DFT results

Crystal, Symmetry, System, Functional, Remark, Result
Pb4Sn2Se5Te, P3m1, at 4 GPa, DFT (PBEsol), -, a 4.218 Å; unit-cell parameter c 20.73 Å; ρ_calc 8.260 g/cm^3; ⟨dNN⟩ 2.963 Å; minimum distance from Pb to its nearest neighbors 2.981 Å; distance from Pb to its farthest first-shell neighbor 3.121 Å
Ba3Fe3Si2TaO14, P321, spins parallel, DFT (PBEsol), doubtful, calculated band-gap energy 0.76 eV
TiCo4Ir, F-43m, -, r2SCAN meta-GGA, doubtful, c44 100.8 GPa; largest single-site spin moment (m_max) 1.888 μ_B; isotropic Poisson ratio (VRH) 0.315; longitudinal sound velocity vl (polycrystalline) 5.705 km/s; shear sound speed (polycrystalline) 2.967 km/s; θD from elastic constants 430.5 K
elpasolite Cs2NaYBr6, Fm-3m, "+1.6% biaxial strain in the (001) plane, other dimensions held", DFT (PBEsol), -, calculated smallest valence-to-conduction band gap at the same k-point 4.171 eV